Computed values

WC predicts that a neutral Pt-on-Sb antisite in MnPtSb in F-43m (24-atom cell) has a density of states within about 0.4 eV of the Fermi level of 0.401 states/eV per atom, a spin polarisation near the Fermi level of 11.78 %, a net spin moment of the cell of 32.53 μB and a largest spin moment on one atom of 3.965 μB.
DFT (PBEsol) gives CdO in Fm-3m an energy of formation of -1.06 eV per atom. In experiments on it, the formation enthalpy is -62.35 kcal/mol (298 K).
PET-OMat-S (machine-learned potential) gives a Pb dopant on an Al site in Al$_2$SrSi$_2$ in P$\bar{3}$m1, no. 164 (sublattice concentration 1/12) a substitution energy of 1.32 eV.
PET-OMAD-S (machine-learned potential) gives B1 MgSe an energy of formation of -1.27 eV per atom. In the lab, it shows a formation enthalpy of -272.3 kJ/mol, or -1.411 eV/atom (rocksalt, 298 K).
DFT (PBE) gives Hf$_2$AlCuO$_6$ in R3, no. 146 an elastic constant C44 of 56.58 GPa, a highest zone-centre vibration of the computed cell of 683.2 cm⁻¹, a Poisson's ratio (Hill average) of 0.335, a longitudinal speed of sound in a polycrystal of 5.622 km/s, a transverse speed of sound in a polycrystal of 2.804 km/s and an elastic Debye temperature of 417.5 K.
DFT (PBE) predicts that a neutral Se antisite on the Hg site in ordered Cd$_{0.5}$Hg$_{0.5}$Se in R3m, no. 160 (28-atom supercell) has a mean outward shift of the defect site's first shell of neighbours of 0.034 Å and a largest shift of a host atom of 0.138 Å.
optB88-vdW predicts that a sheet of MoSSe in P63mc (3 layers) (remark: doubtful: the gap is so narrow that the bands may be inverted) has a mean electron mass of 0.70 electron masses.
DFT (PBE) gives a (100)-cut slab of Al$_4$ZnPt (about 9 Å thick, with gallium in place of the outermost aluminum) a density of states within about 0.2 eV of the Fermi level of 0.352 states/eV per atom.
DFT (PBE) gives the (001) surface of Li2MnCoAs2 in P-4m2 (6.2 Å film) (remark: doubtful) a mean distance to the nearest neighbour of 2.527 Å, a distance between the film's outermost nuclei of 3.980 Å and a shortest distance between two atoms of 2.417 Å.
DFT (PBEsol) gives an ultrathin sheet of ordered Hf$_{0.5}$Zr$_{0.25}$Ti$_{0.25}$S$_2$ an electron affinity of 5.58 eV.
PET-MAD-S 1.6 (machine-learned potential) predicts that a (11$\bar{2}$0)-oriented Al$_2$ScP$_3$ surface in P$\bar{6}$m2, no. 187 (7.3 Å thick film) has a surface energy of 0.85 J/m².
DFT-LDA gives the (110) surface of MnNiAs in F-43m (4.0 Å film) a net moment of 1.38 μB per atom.
DFT (PBEsol) predicts that a neutral Ba vacancy (7-fold site) in Ba7Ga4As9 in Pmmn (40-atom cell, from the pure elements) (remark: doubtful) has a defect formation energy of 4.33 eV.
revTPSS gives pyrochlore Mn$_2$In$_2$O$_7$ a largest spin moment on one atom of 2.842 μB.
DFT (PBEsol) gives a Ga dopant on a Si site in HfSiC$_2$ in R3m, no. 160 (sublattice concentration 1/7) (remark: doubtful) a mean distance from the doped site to its 4 nearest neighbours of 2.151 Å.
DFT (PBEsol) gives a neutral Ge vacancy (site 6 of 6) in Ge3C in P3m1 (32-atom cell) a mean outward shift of the defect site's first shell of neighbours of -0.017 Å and a largest shift of a host atom of 2.070 Å.
DFT (PBE) gives a (001)-oriented Al$_2$NiCo surface in Cmcm, no. 63 (4.1 Å thick film) a mean distance to the nearest neighbour of 2.470 Å, a distance between the film's outermost nuclei of 2.219 Å and a shortest distance between two atoms of 2.461 Å.
DFT-LDA predicts that a (010) slab of nisbite (NiSb$_2$) (15.7 Å thick film) has a surface energy of 1.06 J/m².
PET-OMat-S (machine-learned potential) predicts that an In dopant on a Cd site in ordered CdTe$_{0.5}$Se$_{0.5}$ in P$\bar{4}$m2, no. 115 (sublattice concentration 1/16) has a substitution energy of 0.38 eV.
DFT-LDA predicts that a Zn dopant on an In site in ordered In$_{0.5}$Ga$_{0.5}$S in P6$_3$mc, no. 186 (sublattice concentration 1/8) (remark: doubtful: it includes the strain energy of another functional's geometry) has a substitution energy of 0.58 eV.
DFT (PBEsol) gives a (10$\bar{1}$0)-oriented Hf$_2$CN surface in R$\bar{3}$m, no. 166 (4.6 Å thick film) a density of states within about 0.2 eV of the Fermi level of 0.506 states/eV per atom.
HSE06 hybrid DFT gives the (11-20) surface of CuPt-ordered InGaAs2 in R3m (8.3 Å film) a computed smallest direct gap of 1.695 eV. When Ga0.5In0.5As (alloy, F-43m) is measured, the band gap is 0.72 eV (polycrystal, 300 K, direct, n = 5e16 to 2.5e18 cm-3, photoconductivity).
optB86b-vdW gives a Sb dopant on a Sn site in SnS$_2$ in I4$_1$/amd, no. 141 (sublattice concentration 1/8) (remark: doubtful: it includes the strain energy of another functional's geometry) a substitution energy of 0.93 eV.
rev-vdW-DF2 predicts that CdI2-type GeI$_2$ has a lattice constant a of 4.236 Å, a lattice constant c of 6.870 Å, a density of 5.078 g/cm³, a mean distance to the nearest neighbour of 3.014 Å and a mean spacing of the layers of 6.870 Å. Measurements on GeI2 (P-3m1) find a = 4.249 Å (CdI2 type).